First-principles data

crystal, system, theory, net spin on all the B atoms [electrons], net spin on all the C atoms [electrons], net spin on all the N atoms [electrons]
hexagonal boron nitride, "C–C defect pair (C_B–C_N), expt. lattice, defect charge +1, total spin 1/2, symmetry ≈ C2v", r²SCAN on HSE06 geometries, 0.00, 0.52, 0.48